DFT results

formula  symmetry  case  theory  remark  result
tetragonal BPSe<sub>4</sub>  I-4  neutral vacant P site (VP), 30-atom cell, from the pure elements  DFT (PBEsol)  -  formation enthalpy 2.35 eV
tetragonal Al<sub>2</sub>Co<sub>4</sub>ScZr  P4/mmm  -  MACE-MPA-0 (machine-learned potential)  -  enthalpy of formation -0.43 eV atom⁻¹
orthorhombic AlAg  Pmmn  neutral vacant Ag site (VAg), 32-atom cell  WC  -  DOS near E<sub>F</sub> (about ±0.4 eV) 0.270 states/eV per atom
orthorhombic In<sub>2</sub>AgAu<sub>8</sub>  Immm  (001) facet, 5.9 Å film  DFT (PBEsol)  -  E<sub>surf</sub> 1.02 J/m2
orthorhombic Sn<sub>2</sub>La<sub>2</sub>ZnMg  Immm  -  DFT (r2SCAN)  -  theoretical density 6.053 g/cm3; ⟨d<sub>NN</sub>⟩ 3.123 Å; average nearest-neighbor distance around Mg (CN = 12) 3.241 Å; average nearest-neighbor distance around Zn (CN = 12) 3.240 Å
TiIrZn2  F-43m  (110) surface, 8.6 Å film  hybrid DFT (HSE06)  -  calculated band gap 0.00 eV
hexagonal HfB<sub>2</sub>  -  Hf-site Zr (ZrHf), 1 in 8  SevenNet-l3i5 (machine-learned potential)  -  substitutional energy 0.06 eV
trigonal ordered Si<sub>0.5</sub>Ge<sub>0.125</sub>Sn<sub>0.375</sub>  P3m1  -  hybrid DFT (HSE06)  doubtful: it includes the strain energy of another functional's geometry  enthalpy of formation 0.14 eV atom⁻¹
tetragonal SnAg<sub>4</sub>  I4/m  -  DFT (PBEsol)  -  DOS near E<sub>F</sub> (about ±0.4 eV) 0.283 states/eV per atom; isotropic shear modulus μ (Hill approximation) 26.13 GPa; isotropic Young's modulus in the Voigt–Reuss–Hill (VRH) scheme 72.40 GPa; stiffness matrix element C11 133.1 GPa; stiffness matrix element C12 88.58 GPa; stiffness matrix element C13 94.75 GPa
monoclinic K<sub>2</sub>HOBr  P2<sub>1</sub>/m  (010) facet, 8.4 Å film  DFT (LDA)  doubtful: it includes the strain energy of another functional's geometry  E<sub>surf</sub> 0.33 J/m2
orthorhombic Al<sub>8</sub>Cu<sub>2</sub>Ni<sub>2</sub>WRu<sub>3</sub>  Fmmm  -  DFT (r2SCAN)  doubtful: the cell and its end members may not have kept one structure  mixing energy relative to Ru<sub>2</sub>NiCuAl<sub>4</sub> and W<sub>2</sub>NiCuAl<sub>4</sub> in the Pmmm structure 74.37 meV/atom
rhombohedral LaCsTe<sub>2</sub>  R-3m  -  PET-OMat-S+D3(BJ) (machine-learned potential)  -  bulk modulus K 26 GPa
trigonal AlZnPd<sub>4</sub>Zr<sub>2</sub>  P-3m1  neutral vacant Zn site (VZn), 72-atom cell, from the pure elements  DFT (r2SCAN)  -  formation enthalpy 1.50 eV
triclinic InCsBr<sub>3</sub>  P-1  -  DFT (r2SCAN)  -  calculated band gap 3.14 eV
MnSe2O5  C2/c  neutral Se interstitial, 32-atom cell, from the pure elements  optPBE-vdW  doubtful: it includes the strain energy of another functional's geometry  formation enthalpy 2.79 eV
cubic GaPtGe  F-43m  (110) facet, 10.5 Å film  v2-sregTM  doubtful  DOS near E<sub>F</sub> (about ±0.2 eV) 0.376 states/eV per atom
monoclinic Sn<sub>2</sub>Mg<sub>2</sub>GeO<sub>8</sub>  C2/m  neutral vacant O site (VO) (next to 3 Mg and 1 Sn), 26-atom cell  DFT (r2SCAN)  -  calculated widest band gap in the vicinity of the Fermi level 2.191 eV; calculated electronic gap between occupied and empty levels 2.191 eV
Mg3Y3Pt2Cu  P31m  neutral Pt vacancy, 27-atom cell, from the pure elements  DFT (PBEsol)  -  formation enthalpy 2.91 eV
monoclinic CuAsO<sub>4</sub>  C2/c  -  DFT (r2SCAN)  -  enthalpy of formation -0.96 eV atom⁻¹
Ti3Ni  Cmcm  (001) surface, 8.2 Å film  DFT (r2SCAN)  -  DOS near E<sub>F</sub> (about ±0.2 eV) 1.361 states/eV per atom
rhombohedral PdPt<sub>2</sub>Co  R-3m  (11-20) facet, 5.4 Å film  DFT (PBEsol)  -  DOS near E<sub>F</sub> (about ±0.2 eV) 1.392 states/eV per atom; spin polarization P close to the Fermi level -21.51 %; max. atomic spin moment m<sub>s</sub> 2.142 μB
pyrite-type PbO2  Pa-3  Hf substituting for Pb, 1 in 8  DFT (PBEsol)  -  substitutional energy -7.50 eV
monoclinic AsSe<sub>2</sub>  C2/m  free-standing 2D crystal, 2 layers  vdW-DF2  -  calculated minimum direct band gap 1.101 eV
cubic SnNiSc  F-43m  (110) facet, 8.6 Å film  DFT (LDA)  -  E<sub>surf</sub> 1.69 J/m2
Zr2NbIn  P4/mmm  -  hybrid DFT (HSE06)  -  calculated band gap 0.00 eV
hexagonal TiZr<sub>2</sub>N  P6<sub>3</sub>/mmc  (10-10) facet, 11.0 Å film  DFT (PBEsol)  -  DOS near E<sub>F</sub> (about ±0.2 eV) 1.253 states/eV per atom
monoclinic TiHf<sub>6</sub>C<sub>5</sub>N<sub>2</sub>  Cm  neutral vacant Hf site (VHf) (site 4 of 6), 42-atom cell  hybrid DFT (HSE06)  -  DOS near E<sub>F</sub> (about ±0.4 eV) 0.184 states/eV per atom
tetragonal TiCu<sub>2</sub>Rb<sub>2</sub>S<sub>4</sub>  P4<sub>2</sub>/mcm  Ti-site Sb (SbTi), 1 in 4  DFT (LDA)  doubtful  total spin moment m<sub>s</sub> of the cell 0.087 μB; max. atomic spin moment m<sub>s</sub> 0.026 μB
orthorhombic SnAg<sub>2</sub>RaSe<sub>4</sub>  I222  -  PET-MAD-S 1.6 (machine-learned potential)  -  atomic volume 30.0 Å³ per atom
monoclinic AuSc<sub>4</sub>SeS<sub>2</sub>  P2/m  neutral vacant Sc site (VSc) (next to 1 Au, 3 S and 2 Se), 32-atom cell, from the pure elements  DFT (LDA)  doubtful: it includes the strain energy of another functional's geometry  formation enthalpy 2.21 eV
rhombohedral BiKSeTe  R3m  (11-20) facet, 4.4 Å film  GAM  -  electron affinity χ 2.74 eV
monoclinic W<sub>5</sub>V<sub>4</sub>  C2/m  (010) facet, 6.5 Å film  DFT (PBEsol)  -  work function φ 4.92 eV